DFT results

ThTe2I2 in C2/m, No. 12 / DFT-HSE06 / theoretical direct band gap 1.49 eV
LiBe2AlO4 in P3m1, No. 156 / DFT-HSE06 / theoretical direct band gap 8.98 eV
antiperovskite Rb3AuO / DFT-HSE06 / theoretical direct band gap 1.12 eV
RbInGeCl6 in P21/c / DFT-r2SCAN / theoretical direct band gap 3.73 eV
AgCuFe2Se4 in I-4, No. 82 / DFT-HSE06 / theoretical direct band gap 1.47 eV / theoretical E_g (with SOC) 1.38 eV
Sr2SbF in P4_2/mmc, No. 131 / DFT-r2SCAN / theoretical direct band gap 0.92 eV
ZnScGaZrN4 in P3m1, No. 156 / DFT-HSE06 / theoretical direct band gap 3.08 eV / theoretical E_g (with SOC) 2.22 eV
Ca2PdRhF8 in C2/m, No. 12 / DFT-HSE06 / theoretical direct band gap 2.60 eV / density ρ 4.13 g/cm³
ScSbSe2 in P2_1/m, No. 11 / r2SCAN+rVV10 / theoretical direct band gap 0.94 eV
PmScSiO5 in C2/c, No. 15 / DFT-r2SCAN (remark: 4f levels left out) / theoretical direct band gap 4.94 eV
BaMn3FeF11 in R3c, No. 161 / DFT-HSE06 / theoretical direct band gap 2.52 eV / density ρ 4.00 g/cm³ / energy above the convex hull of competing phases 32 meV atom⁻¹
BiTeF in R3m, No. 160 / r2SCAN+rVV10 / theoretical direct band gap 1.70 eV
Zn2Fe6S11 in C2, No. 5 / DFT-HSE06 / theoretical direct band gap 2.14 eV
AlF3 in R3m, No. 160 / DFT-HSE06 / theoretical direct band gap 8.52 eV; vs observed: AlF3 (R-3c): band gap = 11.0 eV (approximate value)
YScZrO5 in P2_1/c, No. 14 / DFT-r2SCAN / theoretical direct band gap 4.49 eV
AlAsS3 in C2/m, No. 12 / DFT-HSE06 / theoretical direct band gap 2.02 eV